Relaxed structures from a DFT study of these cases:
- the reaction Co* + N2H4(g) → Co(N2H4)* at a top Co atom (originally bonded to 5 Cl) on CoCl2(10-14)
- the reaction Co(N2H4)* + 2 Cl* → Co vacancy + CoCl2(N2H4)(g) at a top Co atom (originally bonded to 5 Cl) on CoCl2(10-14)
- the reaction Co* + 2 Cl* → Co vacancy + CoCl2(g) at a top Co atom (originally bonded to 5 Cl) on CoCl2(10-14)
- the reaction Co* + 2 Cl* + N2H4(g) → Co vacancy + CoCl2(N2H4)(g) at a top Co atom (originally bonded to 5 Cl) on CoCl2(10-14)
- the etch reaction CoCl2(s) + N2H4(g) → CoCl2(N2H4)(g) of bulk CoCl2 (R-3m)
- a top Co atom (originally bonded to 5 Cl) carrying 1 N2H4 on CoCl2(10-14)

They can include metastable forms and reference structures, such as a clean host or a free molecule. Learned potentials proposed many of the starting structures, and made any amorphous part.

A slab (Cl48Co24H4N2, net moment 72 μB), relaxed in r2SCAN+rVV10 with the first 18 atoms held:
78
Lattice="12.6963 0 0 4.9352 11.6979 0 0 0 27.5" pbc="T T F"
Cl 12.586 0.162 6.004
Cl 2.826 2.115 6
Cl 5.766 4.064 6.002
Cl 8.706 6.013 6.003
Cl 11.646 7.96 6.004
Cl 14.584 9.909 6.005
Cl 7.898 0.851 6.411
Cl 10.836 2.801 6.411
Cl 13.774 4.753 6.413
Cl 4.016 6.702 6.414
Cl 6.955 8.65 6.414
Cl 9.894 10.598 6.411
Co 10.335 0.365 6.519
Co 13.272 2.317 6.518
Co 3.514 4.268 6.518
Co 6.454 6.216 6.52
Co 9.395 8.165 6.52
Co 12.332 10.114 6.519
Co 7.797 1.003 8.821
Co 10.732 2.952 8.819
Co 13.669 4.916 8.825
Co 3.909 6.864 8.842
Co 6.844 8.811 8.825
Co 9.796 10.753 8.819
Cl 10.198 0.566 8.856
Cl 5.416 1.407 8.867
Cl 13.137 2.529 8.851
Cl 8.35 3.353 8.869
Cl 3.375 4.483 8.855
Cl 11.286 5.306 8.866
Cl 6.31 6.428 8.856
Cl 14.23 7.271 8.905
Cl 9.252 8.374 8.851
Cl 4.457 9.209 8.907
Cl 12.201 10.319 8.856
Cl 7.413 11.159 8.866
Cl 0.035 0.001 11.276
Cl 7.734 1.097 11.264
Co 5.358 1.505 11.31
Cl 2.962 1.949 11.282
Cl 10.664 3.041 11.259
Co 8.286 3.442 11.314
Cl 5.884 3.886 11.286
Cl 13.6 4.991 11.262
Co 11.213 5.388 11.307
Cl 8.806 5.824 11.282
Cl 3.848 6.952 11.299
Cl 11.737 7.766 11.277
Cl 6.803 8.904 11.262
Cl 9.741 10.852 11.259
Co 7.364 11.256 11.307
Co 14.151 7.349 11.357
Co 4.418 9.31 11.361
Cl 14.718 9.706 11.485
Co 12.594 0.223 13.601
Co 2.829 2.154 13.617
Co 5.745 4.094 13.62
Co 8.664 6.026 13.618
Co 11.585 7.975 13.603
Cl 5.26 1.666 13.731
Cl 8.171 3.598 13.734
Cl 11.079 5.521 13.716
Cl 7.293 11.433 13.716
Cl 13.958 7.384 13.773
Cl 4.457 9.506 13.772
Co 14.58 9.91 13.905
Cl 10.345 0.484 14.057
Cl 12.219 10.148 14.059
Cl 13.285 2.361 14.157
Cl 3.503 4.305 14.154
Cl 6.42 6.244 14.151
Cl 9.347 8.169 14.161
N 14.84 9.522 15.921
H 14.479 8.606 16.178
H 15.825 9.499 16.173
H 13.231 10.498 16.535
H 14.568 11.386 16.529
N 14.208 10.48 16.825

A slab (Cl48Co24H4N2, net moment 72 μB), relaxed in r2SCAN+rVV10 with the first 18 atoms held:
78
Lattice="12.6963 0 0 4.9352 11.6979 0 0 0 27.5" pbc="T T F"
Cl 12.586 0.162 6.004
Cl 2.826 2.115 6
Cl 5.766 4.064 6.002
Cl 8.706 6.013 6.003
Cl 11.646 7.96 6.004
Cl 14.584 9.909 6.005
Cl 7.898 0.851 6.411
Cl 10.836 2.801 6.411
Cl 13.774 4.753 6.413
Cl 4.016 6.702 6.414
Cl 6.955 8.65 6.414
Cl 9.894 10.598 6.411
Co 10.335 0.365 6.519
Co 13.272 2.317 6.518
Co 3.514 4.268 6.518
Co 6.454 6.216 6.52
Co 9.395 8.165 6.52
Co 12.332 10.114 6.519
Co 7.796 1.004 8.822
Co 10.731 2.954 8.819
Co 13.668 4.918 8.825
Co 3.907 6.867 8.841
Co 6.842 8.813 8.825
Co 9.795 10.755 8.82
Cl 10.197 0.569 8.857
Cl 5.415 1.409 8.868
Cl 13.135 2.53 8.852
Cl 8.348 3.355 8.871
Cl 3.374 4.485 8.856
Cl 11.284 5.307 8.867
Cl 6.308 6.432 8.857
Cl 14.229 7.273 8.909
Cl 9.25 8.375 8.853
Cl 4.455 9.212 8.91
Cl 12.2 10.32 8.857
Cl 7.411 11.16 8.867
Cl 0.033 -0.001 11.28
Cl 7.731 1.1 11.268
Co 5.355 1.507 11.312
Cl 2.96 1.95 11.285
Cl 10.664 3.045 11.263
Co 8.285 3.443 11.317
Cl 5.884 3.889 11.289
Cl 13.597 4.993 11.267
Co 11.212 5.393 11.309
Cl 8.804 5.825 11.285
Cl 3.848 6.958 11.305
Cl 11.737 7.768 11.279
Cl 6.801 8.907 11.267
Cl 9.737 10.855 11.263
Co 7.362 11.26 11.309
Co 14.149 7.351 11.362
Co 4.417 9.312 11.366
Cl 14.718 9.71 11.488
Co 12.584 0.225 13.605
Co 2.82 2.155 13.622
Co 5.736 4.095 13.624
Co 8.655 6.029 13.621
Co 11.575 7.976 13.607
Cl 5.257 1.67 13.735
Cl 8.168 3.602 13.739
Cl 11.074 5.529 13.723
Cl 7.289 11.439 13.722
Cl 13.955 7.393 13.776
Cl 4.454 9.51 13.781
Co 14.574 9.91 13.91
Cl 10.335 0.483 14.058
Cl 12.212 10.149 14.065
Cl 13.274 2.362 14.162
Cl 3.492 4.307 14.156
Cl 6.41 6.245 14.154
Cl 9.335 8.175 14.157
N 14.831 9.529 15.927
H 14.466 8.616 16.187
H 15.816 9.502 16.181
H 13.226 10.511 16.541
H 14.565 11.395 16.531
N 14.203 10.491 16.829
